DFT results

Zr-N scission by HF at an oxidized Zr nitride surface (aqueous, cluster model Zr(OH)3-NHZr(OH)3), 3 extra explicit H2O, [etchant] = 1 M, incoming ligand coordinates to the metal first / PBE0-D3(BJ)/SMD//B3LYP-D4 (remark: this method missed its lab check; the change with temperature is unreliable; rough, as its top isn't a saddle; the metal has fewer neighbors than in many solids, so may react far more easily than its film; the metal may hold too few waters; ωB97M-V's barriers on metals are below measured ones; forms with a further bridge, which can be much lower, were left out) / log10 of the Eyring rate per bond in s⁻¹ (80 °C, 1 mol/L of etchant) 6.3
the aqueous cleavage of the Ge-H bond of GeH(GeH3)2-H (a cluster model of germanium) by NH3, 3 further explicit waters, etchant at 1 mol/L, direct path with no adduct / r²SCAN-D4/SMD//B3LYP-D4 (remark: this method missed its lab check; the change with temperature is unreliable; ωB97M-V's barriers for Ge and SiGe are far above those from measured etch rates) / log10 of the Eyring rate per bond in s⁻¹ (80 °C, 1 mol/L of etchant) -14.1
H3PO4 attack on an Al(OH)2(H2O)-NHAl(OH)2(H2O) cluster representing AlN with Al–N bond rupture in aqueous medium, 3 extra explicit H2O, [etchant] = 1 M, incoming ligand coordinates to the metal first / r²SCAN-D4/SMD//B3LYP-D4 (remark: this method missed its lab check; the change with temperature is unreliable; the metal has fewer neighbors than in many solids, so may react far more easily than its film; the metal may hold too few waters; ωB97M-V's barriers on metals are below measured ones; forms with a further bridge, which can be much lower, were left out) / log10 of the Eyring rate per bond in s⁻¹ (80 °C, 1 mol/L of etchant) 5.5 / log10 of the Eyring rate per bond in s⁻¹ (160 °C, 1 mol/L of etchant) 7.1
the aqueous cleavage of the Ge-Ge bond of GeH2(GeH3)-GeH3 (a cluster model of germanium) by F⁻, 3 further explicit waters, etchant at 1 mol/L, direct path with no adduct / DLPNO-CCSD(T)/CBS//B3LYP-D4 plus ωB97M-V/SMD solvation (remark: this method missed its lab check; the change with temperature is unreliable; ωB97M-V's barriers for Ge and SiGe are far above those from measured etch rates) / log10 of the Eyring rate per bond in s⁻¹ (80 °C, 1 mol/L of etchant) -15.0